TaSn3S8 (P2/m), neutral S vacancy (site 4 of 4), 24-atom cell, from the pure elements by r²SCAN+D3(BJ) => E$_{f}$ 2.31 eV
intermetallic Sc$_{4}$Ir$_{2}$PdZn (No. 166), neutral zinc-site vacancy, 32-atom cell, chemical potentials of the pure elements by r²SCAN+SOC (remark: doubtful: it includes the strain energy of another functional's geometry) => E$_{f}$ 0.50 eV
Ca4ZnSn2 (R-3m), neutral H interstitial, 28-atom cell, from the pure elements by GGA-PBEsol => E$_{f}$ 0.22 eV
In$_{2}$Al$_{6}$As$_{3}$Sb$_{5}$ (No. 160), neutral antimony-site vacancy (site 4 of 5), 48-atom cell, chemical potentials of the pure elements by SOGGA (remark: doubtful: it includes the strain energy of another functional's geometry) => E$_{f}$ 3.12 eV